alpha-quartz silicon dioxide, substitutional Al impurity at the Si site (Al_Si), μ_tot(q = +1) = 2 μB, μ_tot(q = 0) = 1 μB / r²SCAN (remark: one charge would lose its carrier to a band; depends on the cell's size; from an extrapolated curve; such values missed their lab check) / Franck–Condon relaxation energy in charge state +1 after a vertical transition from charge state 0: 0.38 eV / Huang–Rhys factor in charge state +1, starting from the geometry of charge state 0: 4.8